First-principles data

- GaNbC2 (space group P63mc): PET-OMAD-S (machine-learned potential) stiffness matrix element C44 43.12 GPa, VRH Poisson's ratio 0.340, longitudinal sound velocity vl (polycrystalline) 6.378 km s⁻¹, vt (polycrystal) 3.140 km s⁻¹, Debye temperature from elastic constants 442.6 K
- wurtzite gallium(III) nitride (space group P63mc), -1% (0001) biaxial strain: DFT-PBEsol static εr 10.2; vs lab value: unstrained GaN (wurtzite, P63mc): static permittivity = 9
- ordered AlAs0.625Sb0.375 (space group Cm): PET-OMat-S (machine-learned potential) formation energy -0.33 eV/atom
- ordered HgS0.5Se0.5 (space group Amm2), keeping the Pb2SSe lattice: DFT-r2SCAN (remark: doubtful) DOS within ~0.2 eV of EF 0.147 states/eV per atom
- Bi5SbSe4Te5 (space group P3m1): r²SCAN+D3(BJ) formation energy -0.30 eV/atom
- InTe (space group P63/mmc): PBE+D3(BJ) stiffness matrix element C33 37.51 GPa, stiffness matrix element C44 9.50 GPa, VRH Poisson's ratio 0.262
- ordered W0.5Mo0.5Se0.25Te1.75 (space group Pm), sheared by +6.75% between the [010] and [001] axes: rVV10 DOS within ~0.4 eV of EF 0.322 states/eV per atom, strain energy 6.849 meV per atom, shear stress τ 1.031 GPa
- NaMo2O4 (space group Fd-3m): MACE-MPA-0 (machine-learned potential) (remark: not the ground state) atomic volume 14.3 Å^3/atom
- NiAl7 (space group I4/mmm), +1.2% (001) biaxial strain: DFT-PBEsol (remark: without LO-TO splitting) maximum zone-center phonon frequency (no LO-TO splitting) 359 cm-1
- rhombohedral BTO, +1.5% [0001] uniaxial strain: PW91 calculated VBM–CBM gap 2.33 eV; vs lab value: unstrained BaTiO3 (P4mm): band gap = 3.05 eV (approximate value)
- BaPbTi2O6 (space group P4mm): DFT-PBE static εr 41.2
- iron monosilicide (FeSi) (space group P213), keeping the OsSi lattice: DFT-PBEsol DOS within ~0.2 eV of EF 0.922 states/eV per atom, spin polarization near EF -75.09 %, maximum spin magnetic moment on a single atom 1.181 μ_B